Computed values

Calculations on Ge substituting for Ga in CrGaO3 (space group R3c) (12.5% Ge) with PBEsol yield a net spin moment of the cell of 24.93 μB and a largest spin moment on one atom of 2.493 μB.
With LDA, we obtain for a neutral N self-interstitial in N4OSeSi4 (space group Cm) (cell size N_atoms = 30) a net spin moment of the cell of 1 μB and a largest spin moment on one atom of 0.507 μB.
With r2SCAN, we obtain for an Ag atom occupying a Mg lattice site in MgO3Pb (space group R3c) (12.5% Ag substitution) a net spin moment of the cell of 1.074 μB and a largest spin moment on one atom of 0.491 μB.
Calculations on a Si atom occupying a Bi lattice site in BiC3InN6 (space group R3c) (1/4 substitution) with PBEsol (remark: doubtful) yield a net spin moment of the cell of 0.124 μB and a largest spin moment on one atom of 0.023 μB.
With PBEsol, we obtain for a neutral Pb-on-Se antisite in Pb2SSe (space group R-3m) (28-atom cell) (remark: doubtful) a net spin moment of the cell of 0.189 μB and a largest spin moment on one atom of 0.030 μB.
With PBE+D3(BJ), we obtain for As substituting for Se (site 4 of 7) in Ga8Se7S (space group P3m1) (14.3% As) (remark: doubtful) a net spin moment of the cell of 0.100 μB and a largest spin moment on one atom of 0.017 μB.
Calculations on a neutral vacancy on the Si sublattice in O2Si (space group I4/mcm) (cell size N_atoms = 24) with LDA yield a net spin moment of the cell of 4 μB and a largest spin moment on one atom of 0.680 μB.
With PBE+D3(BJ), we obtain for a neutral vacancy on the In sublattice in InN (space group F-43m) (cell size N_atoms = 32) a net spin moment of the cell of 3.074 μB and a largest spin moment on one atom of 0.592 μB.
With PBE, we obtain for a neutral vacancy on the Zn sublattice (4-fold site) in Ni3O8Zn2 (space group P63mc) (cell size N_atoms = 26) a net spin moment of the cell of 2 μB and a largest spin moment on one atom of 0.266 μB.
With r2SCAN+D3(BJ), we obtain for a Se atom occupying a Cl lattice site (next to 2 Zn) in Cl4MgZn (space group P-4m2) (12.5% Se substitution) a net spin moment of the cell of 0.998 μB and a largest spin moment on one atom of 0.544 μB.
Calculations on Cd substituting for In in InTe (space group P63/mmc) (under -1.2% of biaxial strain in the (0001) plane, 1 in 16) with PBE+D3(BJ) (remark: doubtful: the moment doesn't fit the electron count, so bands are partly filled on this k-mesh) yield a net spin moment of the cell of 0.505 μB and a largest spin moment on one atom of 0.020 μB.
Calculations on a neutral vacancy on the B sublattice in cristobalite-type AsBO4 (space group I-4) (cell size N_atoms = 30) with PBE yield a net spin moment of the cell of 3 μB and a largest spin moment on one atom of 0.679 μB.